{"formula": "InAl3As4", "sg": "P3m1", "case": "(11-20) surface, 8.2 Å film", "xc": "HLE16", "CBM depth below vacuum [eV]": 4.4}
{"formula": "AuBa2P", "sg": "Fm-3m", "case": "(1 1 0)-oriented surface, 11.0 Å film", "xc": "HSE06", "CBM depth below vacuum [eV]": 2.2}
{"formula": "Cs2PoI6", "sg": "Fm-3m", "case": "(1 1 1)-oriented surface, 20.3 Å film", "xc": "LAK", "CBM depth below vacuum [eV]": 3.9}
{"formula": "SnHgNa2Se4", "sg": "I-4", "case": "(1 0 0)-oriented surface, 6.7 Å film", "xc": "HSE06", "CBM depth below vacuum [eV]": 3.4}